Calculated properties

r²SCAN+rVV10 run on tetragonal (P42/nmc) HfO2 with Ca on 6.25% of the cation sites and Mo on 6.25% of the cation sites, stress-free, one quasi-random Hf28Ca2Mo2O64 cell (remark: the tetragonal cell is distorted, and is tetragonal only on average) finished: ECN(Ca) = 7.5, average bond length l_av of Ca = 2.349 Å, ECN(Hf) = 6.6, average bond length l_av of Hf = 2.134 Å, ECN(Mo) = 4.3, average bond length l_av of Mo = 1.822 Å
ωB97M-V//ωB97X-D3(BJ) run on gas-phase dissociation Si(vinyl)F2⁺ → SiF2⁺ + C2H3 (remark: not checked against measurements) finished: energy change on dissociation at 0 K = 5.40 eV
harmonic transition-state theory on r²SCAN+rVV10//rev-vdW-DF2 run on CHC* → CH* + C* on O-precovered Mo(110) (6.2 O/nm²), in-plane cell area 1.12 nm² (remark: the same calculation in rev-vdW-DF2 missed its lab check on clean surfaces' barriers; the layer rearranges into a higher form than its reference, and a lower one may exist) finished: log10 of the reverse rate constant in s⁻¹ at 300 °C, per site at unit coverages = -2.8
RPBE + Boltzmann transport run on AlNbRu2 (space group Fm-3m) (remark: the same calculation in r2SCAN missed its lab check; it has a gap in HSE06, so may be no metal) finished: phonon-limited electrical resistivity at 295 K = 37.0 μΩ·cm, phonon-limited electrical resistivity at 373 K = 45.7 μΩ·cm, phonon-limited electrical resistivity at 673 K = 70.1 μΩ·cm
r²SCAN + Boltzmann transport with a constant relaxation time run on RhTe2 (space group Pa-3), r2SCAN structure (remark: this method missed its lab check on Hall coefficients for a constant mean free path) finished: ordinary Hall coefficient R_0 in the weak-field limit at 295 K (negative for electron-like carriers) = -3.10 ×10⁻¹⁰ m³/C
HSE06 on r²SCAN geometries run on lithium metatantalate (space group R3c), LiNbO3 structure, (10-10) biaxial tension, equal in-plane strains, zero out-of-plane normal stress (remark: past the first instability in r2SCAN; on a coarse k-mesh that may miss the band edges) finished: E_g at the highest stress reached with r2SCAN = 5.16 eV
r²SCAN+rVV10 with HSE06 band edges run on monoclinic diarsenic tritelluride, Sb-on-As substitution, Wyckoff position 4i, 3-fold coordinated by Te, average bond length 2.67 Å (remark: this method missed its lab check) finished: only thermodynamically stable charge state = 0.00 e
HISS run on F_O in amorphous In-Ga oxide (In:Ga = 3:1), at an O position whose bonds measured 1.84 and 1.88 Å to Ga and 2.18 Å to In before the defect was introduced (remark: a learned potential made the glass; not checked against measurements; one site in one model; in a larger cell the conduction band may take its electrons) finished: charge-state transition level (1+/1-) under the CBM = -0.68 eV